DFT results

r²SCAN predicts that tetragonal TaAlPtO6 in P42nm, tetragonal has a bulk modulus of 248 GPa.